DFT results

alpha-quartz GeO2, substitutional sulfur on the oxygen site (S_{O}), spin magnetic moments of 1 and 0 μB in charge states +1 and 0, respectively
functional: r2SCAN meta-GGA
remark: the same atoms are lower as another defect
mass-weighted displacement ΔQ between charge states +1 and 0: 2.33 amu^½ Å
peak atomic displacement for the +1/0 charge-state pair: 0.14 Å

In on P's site near the interface of Al2O3 on In-terminated InP(001), 4.7 Å into the InP from interface 2, the lower cation-terminated (001) face of InP against Al2O3, at a site bonded to 4 In
functional: HSE06 hybrid DFT
remark: one site in one model; this method missed its lab check; includes rebonding
mass-weighted displacement ΔQ between charge states +2 and 0: 20.3 amu^½ Å

GaN, oxygen–lithium defect pair (O_{N}–Li_{Ga}), spin magnetic moments of 2 and 1 μB in charge states +1 and 0, respectively
functional: HISS
mass-weighted displacement ΔQ between charge states +1 and 0: 2.01 amu^½ Å
peak atomic displacement for the +1/0 charge-state pair: 0.28 Å

β-Ga2O3 (C2/m), Sr on Ga's site, on the Ga site with 6 O neighbours at a mean 2.00 Å, net spin 1 μB at charge 0 and 0 μB at charge -1
functional: HSE06 hybrid DFT
remark: the same atoms are lower as another defect
mass-weighted displacement ΔQ between charge states 0 and -1: 2.72 amu^½ Å
peak atomic displacement for the 0/-1 charge-state pair: 0.21 Å

beta-Si3N4, phosphorus–germanium defect pair (P_{Si}–Ge_{Si}), total magnetization (μB): 0 for q = -1, 1 for q = -2, metastable minimum for q = -2
functional: HISS
remark: it has rearranged away from the named sites; one charge is never the lowest (negative U)
mass-weighted displacement ΔQ between charge states -1 and -2: 2.67 amu^½ Å
peak atomic displacement for the -1/-2 charge-state pair: 0.32 Å

α-Al2O3, substitutional carbon on the oxygen site (C_{O}), spin magnetic moments of 1 and 2 μB in charge states +1 and 0, respectively
functional: DD-r2SCAN
remark: one charge is never the lowest (negative U)
mass-weighted displacement ΔQ between charge states +1 and 0: 3.92 amu^½ Å
peak atomic displacement for the +1/0 charge-state pair: 0.67 Å

baddeleyite-type HfO2, oxygen–hafnium divacancy (Va_{O}–Va_{Hf}), O sublattice position coordinated by 3 Hf atoms, mean separation 2.08 Å, total spin magnetization 0 μB (charge state -2), 1 μB (charge state -3), metastable state of the -2 defect
functional: r2SCAN meta-GGA
mass-weighted displacement ΔQ between charge states -2 and -3: 3.45 amu^½ Å
peak atomic displacement for the -2/-3 charge-state pair: 0.17 Å

HfZrO4 (#7), hydrogen–yttrium defect pair (H_{i}–Y_{Zr}), total magnetization (μB): 1 for q = -1, 0 for q = -2, metastable minimum for q = -2
functional: HISS
remark: one charge is never the lowest (negative U)
mass-weighted displacement ΔQ between charge states -1 and -2: 6.39 amu^½ Å
peak atomic displacement for the -1/-2 charge-state pair: 0.74 Å

bixbyite In2O3 (Ia-3), Se on O's site, net spin 1 μB at charge +5 and 0 μB at charge +4
functional: HSE06 hybrid DFT
remark: it has rearranged away from the named sites; one charge is never the lowest (negative U); an unsure charge correction
mass-weighted displacement ΔQ between charge states +5 and +4: 3.57 amu^½ Å
peak atomic displacement for the +5/+4 charge-state pair: 0.23 Å

H_i near the amorphous-SiO2/β-Ga2O3(-201) heterointerface, 1.5 Å from interface 2 in a-SiO2, bonded to 1 O for q = +1 and to 1 Ga for q = -1
functional: HSE06 hybrid DFT
remark: one site in one model; this method missed its lab check; includes rebonding
mass-weighted displacement ΔQ between charge states +1 and -1: 11.2 amu^½ Å

4H-SiC, carbon–chlorine defect pair (C_{i}–Cl_{C}), h configuration on the C sublattice, M(q = +1) = 0 μ_B, M(q = 0) = 1 μ_B, with the q = +1 state metastable
functional: r2SCAN meta-GGA
remark: it has rearranged away from the named sites
mass-weighted displacement ΔQ between charge states +1 and 0: 1.00 amu^½ Å
peak atomic displacement for the +1/0 charge-state pair: 0.13 Å

cubic diamond (C), hydrogen–silicon defect pair (H_{i}–Si_{C}), total magnetization (μB): 1 for q = 0, 0 for q = -1, metastable minimum for q = -1
functional: DD-r2SCAN
remark: the pair isn't bound at some charges
mass-weighted displacement ΔQ between charge states 0 and -1: 0.36 amu^½ Å
peak atomic displacement for the 0/-1 charge-state pair: 0.04 Å

monoclinic ZrO2, substitutional iridium on the zirconium site (Ir_{Zr}), spin magnetic moments of 1 and 0 μB in charge states -2 and -3, respectively
functional: r2SCAN meta-GGA
remark: one charge is never the lowest (negative U)
mass-weighted displacement ΔQ between charge states -2 and -3: 1.88 amu^½ Å
peak atomic displacement for the -2/-3 charge-state pair: 0.08 Å

diamond cubic Si (Fd-3m), N on Si's site next to interstitial C, net spin 0 μB at charge +1 and 1 μB at charge 0
functional: HISS
mass-weighted displacement ΔQ between charge states +1 and 0: 1.69 amu^½ Å
peak atomic displacement for the +1/0 charge-state pair: 0.29 Å

GaP, gallium interstitial (Ga_{i}), total magnetization (μB): 1 for q = +2, 0 for q = +1, metastable minimum for q = +1
functional: DD-r2SCAN
mass-weighted displacement ΔQ between charge states +2 and +1: 0.82 amu^½ Å
peak atomic displacement for the +2/+1 charge-state pair: 0.04 Å

A-type La2O3, substitutional nitrogen on the oxygen site (N_{O}), spin magnetic moments of 1 and 0 μB in charge states +2 and +1, respectively
functional: HSE06 hybrid DFT
remark: one charge is never the lowest (negative U)
mass-weighted displacement ΔQ between charge states +2 and +1: 3.70 amu^½ Å
peak atomic displacement for the +2/+1 charge-state pair: 0.29 Å